Simulation summary

According to r2SCAN, AlNi3Ti2 [P4/mmm, no. 123] has a number of electrons in occupied 3d states per Ti atom of 2.9, a centre of gravity of the occupied Ti 3d states with respect to the Fermi energy of -2.42 eV, a number of electrons in occupied 3d states per Ni atom of 8.8, a centre of gravity of the occupied Ni 3d states with respect to the Fermi energy of -2.52 eV, a number of electrons in occupied 3p states per Al atom of 2.6 and a centre of gravity of the occupied Al 3p states with respect to the Fermi energy of -4.17 eV.